Calculated properties

Crystal	Space group	System	Theory	Remark	Result
tetragonal Mn3Co	P4/mmm	substitutional nickel on the cobalt site, 1 in every 8 substituted	r2SCAN meta-GGA	doubtful	average DOS within approximately ±0.4 eV of the Fermi level 0.480 states/eV per atom; near-E_F spin polarization 6.27 %; M_tot per cell 40.34 μ_B; maximum site-projected spin moment 3.670 μ_B
1T-TiTe2	P-3m1	Ge substituting for Ti, 1 in 9	DFT-LDA	-	average DOS within approximately ±0.4 eV of the Fermi level 0.499 states/eV per atom
L21 ZrNi2Sn(110) surface	-	d_slab = 6.6 Å	HSE06 hybrid DFT	-	WF 4.03 eV
orthorhombic TaTi5WCo5	Imm2	-	MACE-MPA-0 (machine-learned potential)	-	cell volume per atom 13.9 A^3/atom
V5Ru6Zn	Cmmm	(010) surface, 18.9 Å film	r2SCAN meta-GGA	-	surface energy 2.84 J/m^2
anti-K2NiF4-type K4OBr2	-	neutral potassium vacancy (14-fold site), 35 atoms per supercell	r2SCAN meta-GGA	-	computed maximum bandgap in the neighbourhood of the Fermi energy 1.571 eV; computed energy separation between the highest filled and lowest empty states 0.000 eV
rhombohedral VP2S6	R3	2D form, 2-layer-thick film	DFT-LDA	-	WF 5.90 eV
SrCaRuGa	Pm	-	HSE06 hybrid DFT	-	cell volume per atom 31.2 A^3/atom
orthorhombic ordered In0.8Al0.2P0.2Sb0.8(100) surface	Imm2	d_slab = 6.7 Å	HSE06 hybrid DFT	-	⟨d_NN⟩ 2.654 Å; separation of the film's two opposite outermost atomic planes 5.245 Å; smallest interatomic separation 2.376 Å
monoclinic CuIn2Sn2	C2/c	neutral tin self-interstitial, 30 atoms per supercell	rev-vdW-DF2	-	average DOS within approximately ±0.4 eV of the Fermi level 0.419 states/eV per atom
orthorhombic ordered YSc3Sb3.5As0.5	Imm2	-	r2SCAN meta-GGA	-	As–neighbour distance averaged over the 6 closest atoms 2.882 Å
tetragonal YMnPdSi2(100) surface	I-4m2	d_slab = 8.0 Å	optPBE-vdW	-	WF 4.37 eV
monoclinic Pd2As3N	P21	-	PET-MAD-S 1.6 (machine-learned potential)	-	v_t (polycrystal) 2.523 km/s; Debye characteristic temperature from elastic data 331.2 K
monoclinic NbWS3Se	Pm	neutral niobium vacancy, 36 atoms per supercell	optB88-vdW	-	average DOS within approximately ±0.4 eV of the Fermi level 0.484 states/eV per atom
cubic NaSrAs(110) surface	F-43m	d_slab = 15.1 Å	revTPSS	-	EA 2.52 eV
tetragonal Sr2MgAl7	P-4m2	substitutional silicon on the aluminum site (site 3 of 5), 1 in every 28 substituted	r2SCAN meta-GGA	-	average DOS within approximately ±0.4 eV of the Fermi level 0.241 states/eV per atom